When SrCaCuGe3 (Fmmm) is calculated with r2SCAN+rVV10, the mean atomic volume is 22.4 Å^3/atom.
We ran DFT-r2SCAN on Y2AsP (R-3m) and found that its mass density is 4.95 g/cm^3, its cohesive energy is 5.46 eV atom⁻¹ and its electronic density of states at the Fermi level N(EF) is 0.077 per eV per atom.
When Cs2Mn3S4 (Ibam) is calculated with r2SCAN+rVV10, the modulus of rigidity is 20 GPa and the Young's modulus E is 49 GPa.
We ran HSE06 with spin-orbit coupling on Hg2CdTe3 (Cc) and found that its calculated E_gap is 0.17 eV.